Calculations on a neutral sulfur monovacancy (next to 2 Sn and 1 Ti) in a sheet of TiSn2TaS8 (36 atoms per supercell) with r²SCAN yield an electron work function of 5.77 eV.
Calculations on the (100) surface of Ga3AlBAs5 in Imm2 (5.8 Å film) with r²SCAN+D3(BJ) yield a specific surface energy of 0.95 J/m^2.
With r²SCAN+D3(BJ), we obtain for Te substituting for S (site 5 of 9) in Nb2S9 in P-1 (2.78% Te) a calculated largest Eg near the Fermi energy of 1.143 eV and a calculated electronic gap between occupied and empty levels of 1.143 eV.
Calculations on the (100) face of orthorhombic Nb3Ru in Immm (9.6 Å thin film) with HSE yield an electron work function of 4.00 eV.
Calculations on a neutral titanium monovacancy in a sheet of Ti2MnTe6 (27-atom supercell, referenced to the pure elements) with GGA-PBEsol yield an energy of formation of 3.56 eV.
Calculations on a molybdenum atom occupying a tantalum lattice site in rhombohedral Ta2Fe3Ni in R-3m (1 in every 8 substituted) with r²SCAN yield a DOS near EF (about ±0.4 eV) of 0.929 states/eV per atom, a degree of spin polarisation around EF of -4.28 %, a total spin magnetic moment of the cell of 14.95 μB and a max. atomic spin moment ms of 1.776 μB.
Calculations on the (100) face of tetragonal WCo3 in I4/mmm (8.9 Å thin film) with GGA-PBEsol yield an average distance from each atom to its closest neighbor of 2.451 Å, a film thickness (nucleus to nucleus) of 7.047 Å and a shortest nearest-neighbor distance of 2.409 Å.
With r²SCAN, we obtain for Na substituting for W in WAl5 in P6322 (1 in 8) an energy of substitution of 3.30 eV.